When the reaction Ge-Se + HF → Ge-F + H-Se of one molecule with one Ge-Se bond in GeSe in non-crystalline form (at the TS for cleavage of one typical Ge–Se bond (length 2.4 Å, Ge–Se–Ge angle 98°, Ge center bound to 4 Se, departing Se to 2 Ge)) is calculated with r²SCAN+rVV10 (remark: a learned potential made the glass; the highest of 2 saddles), the Bader atomic charge Q of the attacked germanium centre is 1.10 e, the leaving Se Bader charge is -0.32 e, the q_Bader(F of the molecule) is -0.76 e and the net atomic charge of the transferred H from Bader analysis is 0.25 e.